Computed values

| crystal | space group | system | method | remark | result |
|---|---|---|---|---|---|
| niobium interstitial in amorphous Pd80Si20 | - | initially placed in the largest voids and relaxed, averaged over sites | r²SCAN | a learned potential made the glass | net atomic charge of Nb from Bader analysis, saddle point of the easiest hop 1.53 e; volume of the Bader basin of Nb at the easiest hop's saddle 12.6 Å^3; μ(Nb) at the saddle point, lowest-barrier hop 0 Bohr magnetons; dNN(Nb) at the saddle point of the lowest-barrier hop 2.44 Å |
| missing O atom near the interface of amorphous SiO2 with amorphous InGaZnO4, atomistic model 2 | - | 0.4 Å from interface 1 on the amorphous SiO2 side | TASK | one site in one model; includes a wider rearrangement of the stack; an unsure charge correction; the same calculation in HSE06 missed its lab check | (+2/0) charge transition level above the VBM of amorphous InGaZnO4 0.75 eV |
| non-crystalline In-Zn oxide of metal composition In:Zn = 1:5 | - | Zn atom (with a share of the trapped electrons; neighbours O at 1.97, 2.00 and 2.07 Å; nearest metal Zn at 2.51 Å; 1.81 Å from the defect) at an O vacancy (charge 0; the missing O was bonded to 4 Zn; nearest metals Zn at 1.6 Å, Zn at 1.8 Å, Zn at 1.8 Å, Zn at 2.2 Å and Zn at 2.7 Å) | HSE06 on r2SCAN geometries | such values missed their lab check; a learned potential made the glass; it may ionize in a larger cell | ⁶⁷Zn quadrupole coupling C_Q (eQV_zz/h) 9.9 MHz; asymmetry parameter of the nuclear quadrupole interaction 0.68 |
| regular Al-O bond near the interface of an amorphous Al2O3 film on SnO(001) | - | 0.4 Å into the amorphous Al2O3 from interface 1, total charge 0, reaction: Al-O + HF → Al-F + H-O | RPBE | one path at one site in one model; the bonds that change differ from those named; an end point may not be fully relaxed; may include a change elsewhere in the stack; not checked against measurements | ΔEFS vs. neutral site + HF(g) 0.50 eV |
| bare wurtzite ZnO(10-10) | - | Mo atom (bonded to 6 F, and to O of the surface) of intact adsorbed MoF6, coverage 0.75 per nm² | HSE06 ΔSCF on r2SCAN+rVV10 geometries | its lab check passed, but had no case like this; its calibration, in a metal, may not carry over; at best metastable, as a reacted form is lower; a bond of the surface opens; less sure, as electrons probably drifted into a level that the hole pulls down; functionals disagree widely; less sure for a transition metal in a compound | Mo 3d5/2 core-level binding energy (CLBE, from the surface's pre-adsorption vacuum level, aligned to one measured peak) 240.34 eV |
| InGaZnO4 (R3m) with Ta on 4% of the Ga sites (4.9×10²⁰ cm⁻³) | - | crystal with Ga and Zn in separate layers, periodic array of neutral dopants, at the undoped r2SCAN lattice, no spin-orbit coupling | r²SCAN | the same calculation in HSE06 missed its lab check | m_opt,∥c (undoped host, RBA, matched electron concentration) 0.424 m₀; in-plane (⊥ c) electron optical mass for the rigid-band host at equal carrier concentration 0.411 m₀ |
| second intermediate in the aqueous cleavage of the Si-H bond of SiH(GeH3)(OH)-H (a cluster model of SiGe) by F⁻ | - | 3 further explicit waters, etchant at 1 mol/L, associative path; at this point: with the bond broken and a new group on the center | ωB97M-V/SMD//B3LYP-D4 | - | IAO partial charge of the central Si 1.32 e; IAO atomic charge on the departing H atom -0.55 e; Si-F Wiberg bond order (new bond) 0.59 |
| near-interface Si dangling bond (back bonds: 2 N, 1 O) in Si2N2O on Si(001) | - | 3.4 Å into the amorphous Si2N2O from interface 2, total charge 0, reaction: Si• + HF → Si-F + H | r2SCAN + transition-state theory with a kT/h prefactor | one path at one site in one model; the released atom ends up bonded, not free; an end point may not be fully relaxed; more than one step, with one saddle converged; not checked against measurements | decadic logarithm of the ZPVE-corrected rate constant of the reverse reaction in s⁻¹ at 125 °C -12.9; decadic logarithm of the ZPVE-corrected rate constant of the reverse reaction in s⁻¹ at 400 °C -2.1 |
| non-crystalline In-Ga oxide of metal composition In:Ga = 1:2 | - | In atom (bonded to 6 O at 2.05 to 2.51 Å), defect-free quenched configuration #3 | r²SCAN | such values missed their lab check, which had only other elements; a learned potential made the glass | ¹¹⁵In quadrupole coupling C_Q (eQV_zz/h) 343 MHz; asymmetry parameter of the nuclear quadrupole interaction 0.16 |
| TaC | Fm-3m | P migration by the interstitial mechanism, at rest P takes a site of C and pushes that atom out, under 1 bar each of PH3 and H2, as if the solution stayed dilute and no compound formed | r2SCAN + harmonic transition-state theory | not checked against measurements; the small cell strains the interstitial, raising its energy; the small cell strains the saddle, raising its energy; reaching this path from the most stable site may cost more | log10 permeability in atoms/(m·s) at 100 °C -110.4; log10 permeability in atoms/(m·s) at 400 °C -51.0; log10 permeability in atoms/(m·s) at 800 °C -23.4 |
| clean, distorted cubic TaN(100) surface | - | C atom (bonded to 2 H, C and Ga, and to Ta of the surface) of intact adsorbed GaEt3, adsorbed at a surface density of 0.65 × 10¹⁴ per cm² | r2SCAN on r2SCAN+rVV10 geometries | the thin slab distorts; the surface is metastable, as it has a lower form | ground-state Bader charge of C -0.44 e; Q_Bader of C (final state, incl. core-hole charge) -1.18 e; ΔN_Bader of the adsorbate (core-hole state minus ground state, overestimates charge transfer) 0.38 |
| alpha-Al2O3 | R-3c | pair made of a Hf substitutional on Al and a C substitutional on Al, charge +1, spin 1/2, about C3 symmetry, nucleus: O with 1 C at 1.39 Å and 3 Al at 1.96 to 2.21 Å, 1.39 Å from the atom with the most spin, mean of 3 alike | r2SCAN on HSE06 geometries | this charge is never the stable one; in a test radical the isotropic part was over 25% off the all-electron value | a_iso(¹⁷O) -42.9 MHz; ¹⁷O dipolar hyperfine coupling T (A∥ = a_iso + 2T) -12.6 MHz |
| initially bare GaAs(110), after adsorbing 4.4 O per nm² | - | reaction H2O(g) → O(surface) + H2(g), 1.35 nm² cell | RPA@PBEsol//r2SCAN+rVV10 | r2SCAN+rVV10 missed its lab check on metals; a rebuilt layer, which a real surface needn't reach | mean energy of reaction for building up this coverage from zero -0.08 eV |
| zinc-blende ZnSe | - | B substitutional on Se, defect charge -1, spin moment 2 μB, concentration 1·10²⁰ cm⁻³, neglecting scattering by free electrons and holes | HSE06 (partly with r2SCAN force constants) + T-matrix and Boltzmann transport | the same calculation in r2SCAN missed its lab check on dopants that give free carriers; the defect's scattering is probably a little low; leaves out scattering by the defect's spin or reorientation; from a small supercell, whose images affect the defect strongly | lattice thermal conductivity at room temperature with defect scattering from force-constant changes only 13.9 W/mK |
| non-crystalline In-Ga oxide of metal composition In:Ga = 2:1 | - | O vacancy (charge +2) | r²SCAN | not checked against measurements; a learned potential made the glass; without the cell's charged background, about 0.2 eV higher per unit of positive charge; with the core hole its sign may differ; some sites aren't minima in HSE06; some sites include a lasting rearrangement of the glass | initial-state O 1s BE shift (avg. over O within 4 Å of the defect vs. same atoms without it, avg. of 35 sites) 0.18 eV; defect-induced change in the average initial-state 1s binding energy of the same oxygen atoms within 4 Å of the defect (minimum across 35 sites) -0.15 eV; initial-state chemical shift of the O 1s binding energy (average for neighbouring O atoms up to 4 Å from the defect, relative to their own defect-free values, upper end of the range over 35 sites) 0.38 eV |
| RhF6* dissociation to RhF5* + F* on CO/Rh(111) with 7.9 CO species/nm² | - | lateral cell area: 1.01 nm² | rev-vdW-DF2 | this method missed its lab check on clean surfaces' barriers; it binds differently on the clean surface | change in apparent activation energy relative to the clean surface, both measured from the gas phase 1.43 eV |